Calculated properties

According to r2SCAN + T-matrix and Boltzmann transport, Fe on Si's site in zinc-blende GeSi (F-43m) (ordered model, charge -2, 4 unpaired electrons, no free-carrier scattering, 1e20 defects/cm³) (remark: this method missed its lab check on dopants that give free carriers; leaves out scattering by the defect's spin or reorientation; the real, disordered material conducts heat much less well) has an average defect scattering rate of 0.5 THz phonons from the force-constant difference alone of 0.028 ns⁻¹, an average defect scattering rate of 1 THz phonons from the force-constant difference alone of 0.49 ns⁻¹, an average defect scattering rate of 1.5 THz phonons from the force-constant difference alone of 3.3 ns⁻¹, an average defect scattering rate of 2 THz phonons from the force-constant difference alone of 24 ns⁻¹, an average defect scattering rate of 3 THz phonons from the force-constant difference alone of 110 ns⁻¹ and an average defect scattering rate of 4 THz phonons from the force-constant difference alone of 68 ns⁻¹.

According to r2SCAN + T-matrix and Boltzmann transport, gallium on the beryllium site (Ga_Be) in bromellite (BeO) (q = -1, defect density 1×10²⁰ cm⁻³, without phonon-carrier scattering) (remark: this method missed its lab check on dopants that give free carriers; the defect's scattering is probably a little low) has an average defect scattering rate of 3 THz phonons from the force-constant difference alone of 6.8 ns⁻¹, an average defect scattering rate of 4 THz phonons from the force-constant difference alone of 53 ns⁻¹, an average defect scattering rate of 6 THz phonons from the force-constant difference alone of 180 ns⁻¹, an average defect scattering rate of 8 THz phonons from the force-constant difference alone of 180 ns⁻¹, an average defect scattering rate of 12 THz phonons from the force-constant difference alone of 160 ns⁻¹ and an average defect scattering rate of 16 THz phonons from the force-constant difference alone of 220 ns⁻¹.